Formula; Symmetry; System; Functional; Remark; ε(+1/0) − E_v [eV]; Donor ionization energy (+1/0) [eV]
tetragonal SrTiO3; I4/mcm; Cl on O's site, site 4a at 0 0 0.25; DFT-HSE06; "further charges may be stable; By its imaginary polar vibration the perfect crystal would distort at 0 K, and these numbers are for the undistorted form"; 3.39; 0.00